## In on P's site near the interface of Al2O3 on In-terminated InP(001), 7.8 Å into the InP from interface 2, the lower cation-terminated (001) face of InP against Al2O3, at a site bonded to 4 In
TASK results
remark: one site in one model; one charge is only metastable; includes a wider rearrangement of the stack; its depth differs with its charge; the same calculation in HSE06 missed its lab check
transition level above valence band of InP (+4/+2): -0.10 eV